Relaxed structures from a DFT study of these cases:
- the Σ3 (11-1)/(-1-15)[1-10] asymmetric tilt grain boundary in fcc Cu; pulled along its normal at 0 K with the lateral lattice held, 39-site bicrystal 2.5 Å across at its narrowest with boundaries 14 Å apart
- a perfect crystal of fcc Cu; in its smallest cell

They can include metastable forms, forms that only their symmetry keeps from distorting, and reference structures, such as a clean host or a free molecule. Many lattices were held, and may come from another functional. Learned potentials proposed many of the starting structures, and made any amorphous part.

A periodic cell (39 Cu atoms), relaxed in r2SCAN with the lattice held, which leaves a tensile stress of 0.7 GPa along z:
39
Lattice="2.5334 0 0 1.2667 6.582 0 0 2.1564 27.3207" pbc="T T T"
Cu 2.519 5.899 0.614
Cu 2.519 1.574 0.924
Cu 1.254 3.796 1.083
Cu 1.254 6.578 2.846
Cu 1.255 2.212 3.005
Cu 2.522 4.447 3.064
Cu 1.261 0.716 4.989
Cu 2.528 2.93 5.057
Cu 1.261 5.15 5.092
Cu 2.532 1.436 7.069
Cu 1.265 3.656 7.104
Cu 2.532 5.87 7.172
Cu 1.27 2.138 9.097
Cu 2.537 4.374 9.156
Cu 1.271 6.589 9.316
Cu 2.537 2.79 11.077
Cu 1.273 5.012 11.238
Cu 2.539 7.268 11.551
Cu 1.269 3.196 13.094
Cu 2.539 5.508 13.314
Cu 2.536 1.144 13.937
Cu 2.533 3.765 15.076
Cu 2.536 6.194 15.624
Cu 1.266 1.98 16.192
Cu 1.267 4.505 17.056
Cu 1.267 6.927 17.683
Cu 2.532 2.755 18.309
Cu 2.532 5.235 19.101
Cu 2.53 7.659 19.742
Cu 1.263 3.501 20.384
Cu 1.262 5.981 21.175
Cu 2.528 1.809 21.801
Cu 2.527 4.232 22.427
Cu 2.526 6.756 23.292
Cu 1.261 2.542 23.86
Cu 1.259 4.971 24.407
Cu 1.256 7.593 25.548
Cu 1.253 3.229 26.17
Cu 2.523 5.541 26.388

A periodic cell (39 Cu atoms), relaxed in r2SCAN with the lattice held, which leaves a tensile stress of 6.7 GPa along z:
39
Lattice="2.5334 0 0 1.2667 6.582 0 0 2.1564 28.1403" pbc="T T T"
Cu 2.522 5.845 0.624
Cu 2.521 1.513 0.967
Cu 1.256 3.741 1.165
Cu 1.259 6.534 2.943
Cu 1.26 2.162 3.112
Cu 2.526 4.397 3.186
Cu 1.263 0.697 5.15
Cu 2.53 2.906 5.217
Cu 1.264 5.127 5.248
Cu 2.535 1.445 7.28
Cu 1.268 3.664 7.309
Cu 2.535 5.874 7.376
Cu 1.271 2.175 9.344
Cu 2.538 4.411 9.414
Cu 1.271 6.621 9.582
Cu 2.54 2.834 11.364
Cu 1.273 5.063 11.559
Cu 2.54 7.312 11.897
Cu 1.272 3.232 13.428
Cu 2.541 5.555 13.7
Cu 2.537 1.196 14.392
Cu 2.536 3.766 15.475
Cu 2.533 6.214 16.077
Cu 1.269 2.012 16.716
Cu 1.268 4.503 17.53
Cu 1.266 6.931 18.207
Cu 2.533 2.771 18.883
Cu 2.531 5.228 19.648
Cu 2.531 7.659 20.334
Cu 1.262 3.507 21.02
Cu 1.261 5.965 21.786
Cu 2.528 1.805 22.461
Cu 2.526 4.234 23.138
Cu 2.524 6.724 23.953
Cu 1.263 2.522 24.591
Cu 1.258 4.97 25.192
Cu 1.257 7.54 26.275
Cu 1.252 3.181 26.967
Cu 2.523 5.504 27.24

A periodic cell (39 Cu atoms), relaxed in r2SCAN with the lattice held, which leaves a tensile stress of 11.5 GPa along z:
39
Lattice="2.5334 0 0 1.2667 6.582 0 0 2.1564 28.9599" pbc="T T T"
Cu 2.53 5.825 0.631
Cu 2.528 1.485 1.005
Cu 1.263 3.721 1.236
Cu 1.265 6.512 3.035
Cu 1.264 2.135 3.215
Cu 2.531 4.367 3.305
Cu 1.265 0.692 5.307
Cu 2.532 2.897 5.376
Cu 1.266 5.117 5.403
Cu 2.532 1.459 7.486
Cu 1.266 3.677 7.513
Cu 2.533 5.883 7.578
Cu 1.266 2.21 9.588
Cu 2.533 4.441 9.671
Cu 1.266 6.646 9.844
Cu 2.536 2.866 11.656
Cu 1.271 5.099 11.881
Cu 2.536 7.339 12.235
Cu 1.272 3.251 13.778
Cu 2.542 5.589 14.085
Cu 2.538 1.23 14.856
Cu 2.539 3.767 15.888
Cu 2.535 6.225 16.532
Cu 1.273 2.035 17.226
Cu 1.271 4.507 18.017
Cu 1.271 6.938 18.73
Cu 2.537 2.786 19.443
Cu 2.536 5.233 20.207
Cu 2.535 7.668 20.924
Cu 1.268 3.52 21.641
Cu 1.267 5.968 22.405
Cu 2.533 1.816 23.117
Cu 2.533 4.247 23.831
Cu 2.53 6.719 24.622
Cu 1.27 2.529 25.315
Cu 1.264 4.988 25.96
Cu 1.264 7.524 26.994
Cu 1.258 3.166 27.76
Cu 2.529 5.503 28.072

A periodic cell (39 Cu atoms), relaxed in r2SCAN with the lattice held, which leaves a tensile stress of 14.4 GPa along z:
39
Lattice="2.5334 0 0 1.2667 6.582 0 0 2.1564 29.7795" pbc="T T T"
Cu 2.53 5.881 0.423
Cu 2.527 1.569 0.988
Cu 1.263 3.838 1.383
Cu 1.269 6.318 2.815
Cu 1.268 1.971 3.268
Cu 2.536 4.221 3.553
Cu 2.544 6.942 5.293
Cu 2.543 2.57 5.533
Cu 1.276 4.798 5.676
Cu 2.542 1.128 7.657
Cu 1.275 3.327 7.76
Cu 2.542 5.548 7.783
Cu 1.275 1.914 9.902
Cu 2.543 4.124 9.948
Cu 1.276 6.312 9.948
Cu 2.539 2.703 12.072
Cu 2.54 7.101 12.125
Cu 1.274 4.924 12.205
Cu 1.269 3.395 14.231
Cu 2.536 5.797 14.446
Cu 2.535 1.447 15.509
Cu 2.535 3.952 16.37
Cu 2.534 6.387 17.043
Cu 1.267 2.228 17.802
Cu 1.268 4.685 18.566
Cu 1.266 7.115 19.306
Cu 2.533 2.97 20.048
Cu 2.532 5.411 20.815
Cu 2.533 7.846 21.552
Cu 1.265 3.702 22.294
Cu 1.264 6.144 23.062
Cu 2.53 1.998 23.795
Cu 2.53 4.434 24.543
Cu 2.529 6.893 25.319
Cu 1.265 2.709 26.037
Cu 1.262 5.186 26.735
Cu 1.259 7.683 27.736
Cu 1.253 3.347 28.512
Cu 2.527 5.664 28.936

A periodic cell (39 Cu atoms), relaxed in r2SCAN with the lattice held, which leaves a tensile stress of 16.6 GPa along z:
39
Lattice="2.5334 0 0 1.2667 6.582 0 0 2.1564 30.5991" pbc="T T T"
Cu 2.535 5.938 0.308
Cu 2.535 1.657 0.926
Cu 1.267 3.926 1.434
Cu 1.273 6.324 2.645
Cu 1.271 2.029 3.263
Cu 2.538 4.286 3.718
Cu 2.543 6.717 4.966
Cu 2.543 2.374 5.659
Cu 1.275 4.678 5.936
Cu 2.545 1.019 8.01
Cu 1.277 3.196 7.994
Cu 2.543 5.415 8.095
Cu 1.278 1.836 10.238
Cu 2.544 4.028 10.282
Cu 1.277 6.216 10.269
Cu 2.547 7.026 12.441
Cu 2.547 2.642 12.459
Cu 1.282 4.86 12.597
Cu 1.27 3.393 14.678
Cu 2.537 5.785 14.891
Cu 2.539 1.478 16.05
Cu 2.536 3.972 16.862
Cu 2.539 6.411 17.573
Cu 1.269 2.265 18.355
Cu 1.271 4.717 19.111
Cu 1.27 7.152 19.878
Cu 2.535 3.012 20.634
Cu 2.537 5.454 21.407
Cu 2.535 7.893 22.164
Cu 1.269 3.754 22.917
Cu 1.268 6.195 23.696
Cu 2.533 2.056 24.443
Cu 2.534 4.494 25.215
Cu 2.529 6.952 25.984
Cu 1.273 2.773 26.729
Cu 1.263 5.264 27.454
Cu 1.267 7.754 28.451
Cu 1.265 3.427 29.237
Cu 2.53 5.738 29.713

A periodic cell (39 Cu atoms), relaxed in r2SCAN with the lattice held, which leaves a tensile stress of 17.6 GPa along z:
39
Lattice="2.5334 0 0 1.2667 6.582 0 0 2.1564 31.009" pbc="T T T"
Cu 2.536 5.929 0.278
Cu 2.537 1.651 0.905
Cu 1.27 3.919 1.437
Cu 1.274 6.308 2.617
Cu 1.273 2.023 3.267
Cu 2.539 4.277 3.758
Cu 2.542 6.681 4.926
Cu 2.542 2.35 5.704
Cu 1.275 4.668 6.013
Cu 1.273 3.201 8.098
Cu 2.541 1.033 8.199
Cu 2.54 5.415 8.215
Cu 1.274 1.85 10.4
Cu 2.541 4.036 10.432
Cu 1.274 6.218 10.416
Cu 2.542 2.654 12.635
Cu 2.541 7.03 12.587
Cu 1.276 4.867 12.793
Cu 1.272 3.404 14.899
Cu 2.537 5.778 15.118
Cu 2.541 1.496 16.326
Cu 2.537 3.979 17.109
Cu 2.544 6.417 17.843
Cu 1.272 2.274 18.632
Cu 1.275 4.721 19.387
Cu 1.274 7.157 20.165
Cu 2.539 3.016 20.928
Cu 2.541 5.456 21.705
Cu 2.541 7.894 22.471
Cu 1.274 3.754 23.232
Cu 1.272 6.191 24.014
Cu 2.539 2.054 24.771
Cu 2.538 4.491 25.554
Cu 2.54 6.945 26.317
Cu 1.272 2.769 27.079
Cu 1.272 5.265 27.815
Cu 1.269 7.751 28.818
Cu 1.269 3.422 29.608
Cu 2.537 5.731 30.096

A periodic cell (39 Cu atoms), relaxed in r2SCAN with the lattice held, which leaves a tensile stress of 18.0 GPa along z:
39
Lattice="2.5334 0 0 1.2667 6.582 0 0 2.1564 31.2139" pbc="T T T"
Cu 2.539 5.922 0.259
Cu 2.537 1.645 0.888
Cu 1.27 3.914 1.43
Cu 1.278 6.3 2.6
Cu 1.275 2.019 3.257
Cu 2.541 4.274 3.769
Cu 2.547 6.67 4.906
Cu 2.547 2.352 5.692
Cu 1.279 4.667 6.044
Cu 1.278 3.2 8.141
Cu 2.547 1.037 8.299
Cu 2.545 5.412 8.275
Cu 1.282 1.858 10.482
Cu 2.549 4.039 10.506
Cu 1.282 6.218 10.493
Cu 2.552 2.662 12.722
Cu 2.552 7.033 12.657
Cu 1.287 4.873 12.901
Cu 1.276 3.405 15.013
Cu 2.543 5.769 15.248
Cu 2.542 1.494 16.463
Cu 2.539 3.973 17.238
Cu 2.543 6.412 17.981
Cu 1.273 2.271 18.773
Cu 1.275 4.716 19.528
Cu 1.272 7.152 20.312
Cu 2.537 3.011 21.077
Cu 2.539 5.451 21.857
Cu 2.539 7.889 22.625
Cu 1.272 3.748 23.391
Cu 1.27 6.186 24.175
Cu 2.536 2.048 24.935
Cu 2.536 4.486 25.723
Cu 2.536 6.938 26.485
Cu 1.271 2.762 27.252
Cu 1.269 5.26 27.993
Cu 1.268 7.746 28.997
Cu 1.268 3.416 29.789
Cu 2.535 5.725 30.282

A periodic cell (39 Cu atoms), relaxed in PBEsol with the lattice held, which leaves a tensile stress of 0.6 GPa along z:
39
Lattice="2.5238 0 0 1.2619 6.5571 0 0 2.1482 27.217" pbc="T T T"
Cu 2.517 5.875 0.605
Cu 2.52 1.565 0.913
Cu 1.258 3.778 1.071
Cu 1.259 6.551 2.83
Cu 1.259 2.201 2.986
Cu 2.521 4.428 3.045
Cu 1.262 0.712 4.964
Cu 2.525 2.917 5.031
Cu 1.262 5.128 5.065
Cu 2.527 1.428 7.035
Cu 1.265 3.639 7.07
Cu 2.528 5.845 7.137
Cu 1.268 2.126 9.054
Cu 2.53 4.353 9.114
Cu 1.269 6.56 9.273
Cu 2.53 2.774 11.028
Cu 1.269 4.987 11.189
Cu 2.533 7.235 11.499
Cu 1.266 3.178 13.036
Cu 2.533 5.482 13.256
Cu 2.528 1.133 13.878
Cu 2.524 3.746 15.01
Cu 2.524 6.165 15.558
Cu 1.263 1.968 16.125
Cu 1.261 4.482 16.985
Cu 1.262 6.896 17.608
Cu 2.522 2.74 18.234
Cu 2.521 5.211 19.019
Cu 2.521 7.625 19.66
Cu 1.258 3.484 20.3
Cu 1.258 5.954 21.087
Cu 2.518 1.799 21.711
Cu 2.518 4.212 22.334
Cu 2.519 6.727 23.195
Cu 1.256 2.53 23.761
Cu 1.257 4.949 24.307
Cu 1.258 7.564 25.443
Cu 1.259 3.215 26.063
Cu 2.52 5.52 26.28

A periodic cell (39 Cu atoms), relaxed in PBEsol with the lattice held, which leaves a tensile stress of 6.8 GPa along z:
39
Lattice="2.5238 0 0 1.2619 6.5571 0 0 2.1482 28.0336" pbc="T T T"
Cu 2.506 5.826 0.609
Cu 2.507 1.51 0.957
Cu 1.246 3.731 1.155
Cu 1.25 6.505 2.922
Cu 1.249 2.15 3.095
Cu 2.511 4.376 3.169
Cu 1.255 0.69 5.125
Cu 2.516 2.89 5.193
Cu 1.254 5.102 5.222
Cu 2.52 1.434 7.248
Cu 1.258 3.646 7.277
Cu 2.52 5.847 7.341
Cu 1.261 2.163 9.305
Cu 2.524 4.39 9.373
Cu 1.261 6.59 9.539
Cu 2.526 2.82 11.318
Cu 1.268 5.039 11.51
Cu 2.528 7.279 11.844
Cu 1.262 3.216 13.375
Cu 2.533 5.529 13.641
Cu 2.522 1.184 14.325
Cu 2.519 3.753 15.412
Cu 2.511 6.191 16.008
Cu 1.257 2.006 16.646
Cu 1.254 4.489 17.458
Cu 1.253 6.909 18.13
Cu 2.515 2.765 18.805
Cu 2.513 5.215 19.566
Cu 2.513 7.637 20.25
Cu 1.25 3.502 20.934
Cu 1.249 5.951 21.694
Cu 2.511 1.808 22.369
Cu 2.51 4.227 23.042
Cu 2.509 6.71 23.852
Cu 1.249 2.524 24.491
Cu 1.247 4.963 25.089
Cu 1.246 7.527 26.171
Cu 1.244 3.183 26.858
Cu 2.508 5.495 27.129

A periodic cell (39 Cu atoms), relaxed in PBEsol with the lattice held, which leaves a tensile stress of 11.8 GPa along z:
39
Lattice="2.5238 0 0 1.2619 6.5571 0 0 2.1482 28.8501" pbc="T T T"
Cu 2.508 5.798 0.619
Cu 2.506 1.475 0.996
Cu 1.246 3.702 1.226
Cu 1.248 6.486 3.017
Cu 1.248 2.125 3.198
Cu 2.511 4.349 3.287
Cu 1.253 0.692 5.283
Cu 2.514 2.888 5.351
Cu 1.252 5.1 5.377
Cu 2.517 1.459 7.452
Cu 1.255 3.671 7.479
Cu 2.517 5.867 7.549
Cu 1.259 2.209 9.54
Cu 2.521 4.432 9.634
Cu 1.259 6.63 9.82
Cu 2.524 2.848 11.602
Cu 1.263 5.076 11.837
Cu 2.524 7.31 12.223
Cu 1.262 3.212 13.719
Cu 2.528 5.537 14.034
Cu 2.523 1.197 14.788
Cu 2.521 3.727 15.824
Cu 2.516 6.177 16.467
Cu 1.259 2.004 17.157
Cu 1.256 4.468 17.944
Cu 1.256 6.892 18.655
Cu 2.517 2.756 19.366
Cu 2.516 5.196 20.126
Cu 2.515 7.623 20.841
Cu 1.251 3.493 21.557
Cu 1.25 5.931 22.316
Cu 2.511 1.796 23.027
Cu 2.511 4.22 23.738
Cu 2.509 6.685 24.525
Cu 1.251 2.511 25.216
Cu 1.247 4.961 25.858
Cu 1.246 7.492 26.895
Cu 1.24 3.152 27.649
Cu 2.506 5.478 27.962

A periodic cell (39 Cu atoms), relaxed in PBEsol with the lattice held, which leaves a tensile stress of 15.6 GPa along z:
39
Lattice="2.5238 0 0 1.2619 6.5571 0 0 2.1482 29.6666" pbc="T T T"
Cu 2.51 5.788 0.536
Cu 2.51 1.469 1.016
Cu 1.25 3.717 1.306
Cu 1.253 6.455 3.064
Cu 1.252 2.096 3.286
Cu 2.514 4.319 3.428
Cu 1.255 0.677 5.419
Cu 2.516 2.87 5.506
Cu 1.255 5.084 5.549
Cu 2.514 1.461 7.639
Cu 1.252 3.674 7.682
Cu 2.514 5.867 7.769
Cu 1.252 2.224 9.758
Cu 2.515 4.447 9.902
Cu 1.252 6.645 10.128
Cu 2.517 2.824 11.881
Cu 1.257 5.072 12.173
Cu 2.518 7.311 12.656
Cu 1.257 3.173 14.066
Cu 2.522 5.5 14.435
Cu 2.52 1.171 15.23
Cu 2.516 3.686 16.242
Cu 2.518 6.151 16.927
Cu 1.253 1.99 17.659
Cu 1.255 4.446 18.434
Cu 1.252 6.877 19.179
Cu 2.515 2.751 19.919
Cu 2.515 5.189 20.685
Cu 2.514 7.622 21.428
Cu 1.251 3.498 22.17
Cu 1.25 5.937 22.937
Cu 2.512 1.811 23.677
Cu 2.512 4.241 24.421
Cu 2.511 6.697 25.197
Cu 1.251 2.536 25.928
Cu 1.248 5.001 26.613
Cu 1.248 7.516 27.621
Cu 1.246 3.187 28.421
Cu 2.509 5.515 28.788

A periodic cell (39 Cu atoms), relaxed in PBEsol with the lattice held, which leaves a tensile stress of 17.4 GPa along z:
39
Lattice="2.5238 0 0 1.2619 6.5571 0 0 2.1482 30.4831" pbc="T T T"
Cu 2.503 6.208 0.398
Cu 2.498 1.978 0.951
Cu 1.24 4.263 1.485
Cu 2.506 0.195 2.733
Cu 1.242 2.491 3.281
Cu 2.505 4.788 3.812
Cu 1.25 0.714 5.07
Cu 2.51 3.012 5.607
Cu 1.248 5.306 6.143
Cu 2.517 1.237 7.404
Cu 1.253 3.531 7.938
Cu 2.515 5.829 8.477
Cu 1.261 1.755 9.733
Cu 2.521 4.052 10.265
Cu 1.259 6.348 10.814
Cu 2.525 2.279 12.06
Cu 1.262 4.565 12.595
Cu 2.525 6.892 13.149
Cu 1.265 2.774 14.415
Cu 2.522 5.107 14.881
Cu 1.264 7.373 15.597
Cu 2.53 3.396 16.685
Cu 2.524 5.958 17.395
Cu 1.266 1.827 18.218
Cu 1.263 4.311 18.925
Cu 1.264 6.763 19.72
Cu 2.524 2.692 20.479
Cu 2.524 5.155 21.256
Cu 2.522 7.625 22.016
Cu 1.261 3.537 22.777
Cu 1.258 6.001 23.552
Cu 2.521 1.928 24.312
Cu 2.518 4.381 25.106
Cu 2.521 6.866 25.815
Cu 1.252 2.735 26.634
Cu 1.26 5.294 27.346
Cu 1.244 7.872 28.426
Cu 1.232 3.582 29.149
Cu 2.507 5.917 29.615

A periodic cell (39 Cu atoms), relaxed in PBEsol with the lattice held, which leaves a tensile stress of 19.7 GPa along z:
39
Lattice="2.5238 0 0 1.2619 6.5571 0 0 2.1482 31.2996" pbc="T T T"
Cu 2.503 6.288 0.451
Cu 2.504 2.055 1.017
Cu 1.243 4.335 1.576
Cu 2.509 0.239 2.816
Cu 1.247 2.536 3.388
Cu 2.508 4.83 3.955
Cu 1.255 0.726 5.191
Cu 2.517 3.025 5.763
Cu 1.254 5.32 6.333
Cu 2.522 1.217 7.569
Cu 1.259 3.512 8.139
Cu 2.521 5.811 8.711
Cu 1.267 1.706 9.947
Cu 2.527 4 10.513
Cu 1.266 6.297 11.087
Cu 2.533 2.201 12.325
Cu 1.272 4.48 12.884
Cu 2.534 6.804 13.449
Cu 1.265 2.696 14.761
Cu 2.531 4.997 15.216
Cu 1.268 7.231 15.855
Cu 2.518 3.342 17.111
Cu 2.525 5.975 17.818
Cu 1.256 1.862 18.784
Cu 1.26 4.334 19.406
Cu 1.256 6.76 20.252
Cu 2.519 2.707 21.034
Cu 2.518 5.159 21.827
Cu 2.518 7.624 22.602
Cu 1.256 3.531 23.375
Cu 1.254 5.984 24.168
Cu 2.518 1.929 24.95
Cu 2.514 4.356 25.796
Cu 2.518 6.828 26.421
Cu 1.248 2.715 27.383
Cu 1.256 5.346 28.092
Cu 1.244 8.009 29.343
Cu 1.243 3.688 29.984
Cu 2.509 5.989 30.441

A periodic cell (39 Cu atoms), relaxed in PBEsol with the lattice held, which leaves a tensile stress of 16.1 GPa along z:
39
Lattice="2.5238 0 0 1.2619 6.5571 0 0 2.1482 31.7079" pbc="T T T"
Cu 1.253 0.679 0.666
Cu 2.52 2.894 1.345
Cu 1.259 5.139 1.867
Cu 2.519 0.851 3.028
Cu 1.258 3.063 3.62
Cu 2.52 5.287 4.139
Cu 1.261 0.986 5.35
Cu 2.523 3.2 5.901
Cu 1.26 5.419 6.43
Cu 2.525 1.121 7.654
Cu 1.262 3.34 8.184
Cu 2.523 5.555 8.734
Cu 1.267 1.253 9.945
Cu 2.528 3.477 10.465
Cu 1.267 5.69 11.058
Cu 2.526 1.401 12.216
Cu 1.265 3.647 12.739
Cu 2.531 5.861 13.422
Cu 1.262 1.587 14.445
Cu 2.525 3.779 14.991
Cu 1.258 5.78 15.959
Cu 2.51 4.046 17.61
Cu 2.511 6.38 18.395
Cu 1.251 2.242 19.187
Cu 1.245 4.61 19.882
Cu 1.249 7.012 20.615
Cu 2.511 2.844 21.42
Cu 2.509 5.236 22.138
Cu 2.512 7.622 22.901
Cu 1.249 3.45 23.663
Cu 1.249 5.843 24.381
Cu 3.775 8.232 25.187
Cu 2.512 4.077 25.918
Cu 2.509 6.445 26.614
Cu 1.256 2.306 27.408
Cu 1.24 4.642 28.188
Cu 2.513 2.9 29.842
Cu 1.258 4.908 30.802
Cu 2.527 7.103 31.343

A periodic cell (39 Cu atoms), relaxed in PBEsol with the lattice held, which leaves a tensile stress of 20.1 GPa along z:
39
Lattice="2.5238 0 0 1.2619 6.5571 0 0 2.1482 31.5037" pbc="T T T"
Cu 2.496 6.327 0.477
Cu 2.496 2.093 1.043
Cu 1.237 4.37 1.608
Cu 2.498 0.266 2.844
Cu 1.236 2.561 3.421
Cu 2.498 4.853 3.996
Cu 1.244 0.739 5.225
Cu 2.505 3.037 5.804
Cu 1.243 5.331 6.382
Cu 2.514 1.217 7.611
Cu 1.251 3.511 8.188
Cu 2.512 5.809 8.768
Cu 1.258 1.695 9.997
Cu 2.518 3.987 10.571
Cu 1.256 6.283 11.15
Cu 2.527 2.177 12.384
Cu 1.265 4.455 12.949
Cu 2.528 6.778 13.518
Cu 1.261 2.666 14.844
Cu 2.525 4.958 15.289
Cu 1.264 7.182 15.91
Cu 2.515 3.34 17.224
Cu 2.522 5.981 17.925
Cu 1.252 1.871 18.922
Cu 1.258 4.34 19.526
Cu 1.251 6.759 20.383
Cu 2.517 2.706 21.171
Cu 2.513 5.156 21.966
Cu 2.517 7.617 22.745
Cu 1.251 3.522 23.52
Cu 1.254 5.97 24.317
Cu 2.514 1.918 25.103
Cu 2.512 4.337 25.966
Cu 2.516 6.809 26.563
Cu 1.244 2.7 27.57
Cu 1.255 5.346 28.268
Cu 1.236 8.069 29.591
Cu 1.232 3.736 30.207
Cu 2.501 6.025 30.649

A periodic cell (39 Cu atoms), relaxed in RPBE with the lattice held, which leaves a tensile stress of 0.5 GPa along z:
39
Lattice="2.6022 0 0 1.3011 6.7607 0 0 2.2149 28.0623" pbc="T T T"
Cu 2.584 6.052 0.634
Cu 2.588 1.608 0.945
Cu 1.288 3.889 1.106
Cu 1.29 6.757 2.927
Cu 1.29 2.27 3.083
Cu 2.591 4.566 3.138
Cu 1.293 0.737 5.125
Cu 2.594 3.011 5.189
Cu 1.294 5.29 5.222
Cu 2.597 1.478 7.256
Cu 1.297 3.757 7.289
Cu 2.598 6.03 7.358
Cu 1.299 2.196 9.337
Cu 2.601 4.493 9.398
Cu 1.3 6.767 9.56
Cu 2.603 2.864 11.37
Cu 1.302 5.144 11.536
Cu 2.605 7.46 11.858
Cu 1.303 3.27 13.444
Cu 2.601 5.647 13.668
Cu 2.606 1.159 14.314
Cu 2.604 3.856 15.479
Cu 2.615 6.351 16.046
Cu 1.303 2.025 16.634
Cu 1.306 4.613 17.513
Cu 1.307 7.103 18.158
Cu 2.605 2.82 18.806
Cu 2.605 5.365 19.61
Cu 2.604 7.855 20.273
Cu 1.301 3.585 20.935
Cu 1.3 6.131 21.739
Cu 2.602 1.847 22.387
Cu 2.599 4.337 23.031
Cu 2.599 6.927 23.913
Cu 1.3 2.6 24.5
Cu 1.296 5.095 25.064
Cu 1.293 7.797 26.236
Cu 1.288 3.308 26.877
Cu 2.594 5.686 27.097

A periodic cell (39 Cu atoms), relaxed in RPBE with the lattice held, which leaves a tensile stress of 5.1 GPa along z:
39
Lattice="2.6022 0 0 1.3011 6.7607 0 0 2.2149 28.9042" pbc="T T T"
Cu 2.587 6.005 0.651
Cu 2.585 1.551 0.99
Cu 1.288 3.839 1.186
Cu 1.289 6.717 3.03
Cu 1.288 2.223 3.193
Cu 2.591 4.518 3.26
Cu 1.291 0.724 5.291
Cu 2.593 2.992 5.353
Cu 1.292 5.271 5.379
Cu 2.594 1.492 7.473
Cu 1.293 3.772 7.501
Cu 2.594 6.039 7.567
Cu 1.296 2.241 9.59
Cu 2.597 4.536 9.663
Cu 1.296 6.804 9.832
Cu 2.6 2.913 11.665
Cu 1.299 5.202 11.867
Cu 2.601 7.51 12.217
Cu 1.301 3.308 13.789
Cu 2.603 5.695 14.066
Cu 2.603 1.211 14.781
Cu 2.604 3.854 15.892
Cu 2.604 6.371 16.512
Cu 1.303 2.057 17.174
Cu 1.303 4.612 18
Cu 1.302 7.108 18.697
Cu 2.603 2.837 19.396
Cu 2.602 5.36 20.173
Cu 2.601 7.858 20.881
Cu 1.299 3.596 21.588
Cu 1.297 6.118 22.366
Cu 2.599 1.847 23.064
Cu 2.597 4.344 23.76
Cu 2.594 6.9 24.588
Cu 1.302 2.585 25.25
Cu 1.292 5.101 25.867
Cu 1.29 7.746 26.984
Cu 1.278 3.263 27.696
Cu 2.589 5.648 27.969

A periodic cell (39 Cu atoms), relaxed in RPBE with the lattice held, which leaves a tensile stress of 8.7 GPa along z:
39
Lattice="2.6022 0 0 1.3011 6.7607 0 0 2.2149 29.746" pbc="T T T"
Cu 2.597 5.984 0.664
Cu 2.595 1.522 1.025
Cu 1.296 3.815 1.254
Cu 1.3 6.704 3.127
Cu 1.299 2.204 3.295
Cu 2.601 4.495 3.377
Cu 1.298 0.727 5.45
Cu 2.599 2.991 5.512
Cu 1.299 5.268 5.536
Cu 2.596 1.512 7.681
Cu 1.295 3.792 7.706
Cu 2.596 6.054 7.777
Cu 1.297 2.282 9.832
Cu 2.598 4.573 9.929
Cu 1.297 6.837 10.115
Cu 2.601 2.936 11.959
Cu 1.301 5.234 12.2
Cu 2.6 7.536 12.601
Cu 1.303 3.302 14.143
Cu 2.606 5.702 14.466
Cu 2.604 1.223 15.253
Cu 2.605 3.831 16.314
Cu 2.601 6.36 16.979
Cu 1.305 2.059 17.696
Cu 1.303 4.596 18.498
Cu 1.304 7.096 19.233
Cu 2.604 2.833 19.968
Cu 2.603 5.347 20.746
Cu 2.603 7.85 21.485
Cu 1.301 3.592 22.224
Cu 1.299 6.106 23.002
Cu 2.602 1.844 23.737
Cu 2.6 4.343 24.472
Cu 2.599 6.881 25.273
Cu 1.303 2.579 25.992
Cu 1.297 5.108 26.654
Cu 1.296 7.718 27.718
Cu 1.289 3.237 28.508
Cu 2.596 5.638 28.821

A periodic cell (39 Cu atoms), relaxed in RPBE with the lattice held, which leaves a tensile stress of 11.6 GPa along z:
39
Lattice="2.6022 0 0 1.3011 6.7607 0 0 2.2149 30.5879" pbc="T T T"
Cu 2.593 5.999 0.689
Cu 2.592 1.53 1.056
Cu 1.292 3.828 1.318
Cu 1.295 6.721 3.219
Cu 1.295 2.219 3.393
Cu 2.596 4.506 3.497
Cu 1.298 0.758 5.604
Cu 2.598 3.021 5.666
Cu 1.297 5.295 5.699
Cu 2.596 1.557 7.872
Cu 1.295 3.839 7.911
Cu 2.596 6.095 8.003
Cu 1.299 2.331 10.053
Cu 2.601 4.619 10.208
Cu 1.3 6.884 10.431
Cu 2.602 2.927 12.246
Cu 1.301 5.252 12.547
Cu 2.602 7.557 13.08
Cu 1.303 3.265 14.503
Cu 2.607 5.657 14.882
Cu 2.603 1.191 15.705
Cu 2.602 3.781 16.747
Cu 2.598 6.326 17.455
Cu 1.301 2.034 18.213
Cu 1.3 4.563 19.004
Cu 1.297 7.067 19.773
Cu 2.601 2.813 20.538
Cu 2.597 5.325 21.326
Cu 2.6 7.833 22.09
Cu 1.294 3.58 22.856
Cu 1.295 6.091 23.642
Cu 2.595 1.837 24.408
Cu 2.595 4.341 25.176
Cu 2.594 6.869 25.968
Cu 1.295 2.583 26.728
Cu 1.293 5.118 27.434
Cu 1.291 7.708 28.441
Cu 1.288 3.229 29.319
Cu 2.593 5.652 29.663

A periodic cell (39 Cu atoms), relaxed in RPBE with the lattice held, which leaves a tensile stress of 12.8 GPa along z:
39
Lattice="2.6022 0 0 1.3011 6.7607 0 0 2.2149 31.4298" pbc="T T T"
Cu 2.584 1.78 1.039
Cu 1.284 4.055 1.185
Cu 2.585 6.315 1.21
Cu 2.59 0.382 3.441
Cu 1.289 2.629 3.418
Cu 2.59 4.882 3.472
Cu 1.295 1.203 5.664
Cu 2.597 3.48 5.766
Cu 1.294 5.72 5.776
Cu 2.597 1.948 7.879
Cu 1.296 4.305 8.162
Cu 2.597 6.603 8.844
Cu 1.299 2.343 10.157
Cu 2.599 4.663 10.617
Cu 1.298 7.006 11.239
Cu 2.603 2.712 12.501
Cu 1.301 5.044 13.017
Cu 2.603 7.405 13.643
Cu 1.301 3.068 14.885
Cu 2.604 5.441 15.367
Cu 1.301 7.754 16.177
Cu 2.599 3.557 17.203
Cu 2.599 6.12 17.95
Cu 1.298 1.832 18.72
Cu 1.298 4.356 19.502
Cu 1.298 6.863 20.295
Cu 2.596 2.616 21.069
Cu 2.598 5.125 21.863
Cu 2.594 7.635 22.639
Cu 1.295 3.383 23.418
Cu 1.293 5.892 24.209
Cu 1.294 8.403 24.985
Cu 2.592 4.146 25.777
Cu 2.594 6.666 26.547
Cu 1.29 2.408 27.351
Cu 1.291 4.918 28.083
Cu 1.29 7.479 28.918
Cu 1.288 3.055 30.104
Cu 2.591 5.506 30.327
